Simulation summary

Compound & Space group & Case & Theory & Remark & Result \\
\hline
PS2 & C2/m & - & r2SCAN+D3(BJ) & - & volume per atom 19.1 Å³/atom \\
CoYSi & P4/nmm & - & r²SCAN & - & DOS within ~0.2 eV of E_F 0.510 states/eV per atom; spin polarization near E_F 15.54 %; maximum local spin moment 0.099 μB \\
L12 Au3Pt & - & - & BEEF-vdW & - & volume per atom 17.9 Å³/atom \\
HgO & R3m & using the CdO cell parameters & GGA-PBEsol & - & DOS within ~0.2 eV of E_F 0.108 states/eV per atom \\
La2Cu2In & Immm & - & vdW-DF3-opt1 & doubtful: it includes the strain energy of another functional's geometry & E_form -0.33 eV/atom \\
RuSe2 & C2/m & - & optB88-vdW & - & calculated E_g^dir 0.263 eV \\
Ba4SSe3 & R-3m & - & HSE & - & calculated E_g^dir 3.076 eV; directionally averaged hole effective mass (harmonic mean) 0.529 mₑ \\
TaHf2Se4Te2 & P3m1 & under uniaxial strain of +0.5% in the [1-100] direction & r2SCAN+D3(BJ) & - & lowest zone-center optical phonon frequency (negative if imaginary) 17.66 cm-1 \\